DFT results

Q: What does r2SCAN+rVV10 give for a dangling bond on an N atom bonded to two Si and one Ga, near Si3N4/polar-Al0.25Ga0.75N interfaces (1.4 Å into the amorphous Si3N4 from interface 1, the metal face, (0001), of Al0.25Ga0.75N against Si3N4, total charge 0, reaction: N-H + H′2 → N-H′ + HH′) (remark: one path at one site in one model; more than one step, with one saddle converged; not checked against measurements)?
A: The energy of the transition state relative to the neutral passivated site alone and H2 in the gas is 1.98 eV.

Task: estimate the r2SCAN+rVV10 result for a near-interface O dangling bond bonded to two Al for a-Al2O3 on 1L-MoS2 (1.6 Å into the amorphous Al2O3 from interface 1, total charge 0, reaction: O-H + H′2 → O-H′ + HH′) (remark: one path at one site in one model; an end point may not be fully relaxed; more than one step, with one saddle converged; not checked against measurements).
Answer: energy of the transition state relative to the neutral passivated site alone and H2 in the gas 1.39 eV

Q: What does HISS give for an unsaturated bond on a C atom bonded to three Si atoms, close to the interface of Al2O3 on 4H-SiC(0001) (0.9 Å into the 4H-SiC from interface 2, the C face, (000-1), of 4H-SiC against Al2O3, total charge 0, reaction: C-H + H′2 → C-H′ + HH′) (remark: one path at one site in one model; more than one step, with one saddle converged; the same calculation in HSE06 missed its lab check)?
A: The energy of the transition state relative to the neutral passivated site alone and H2 in the gas is 2.18 eV.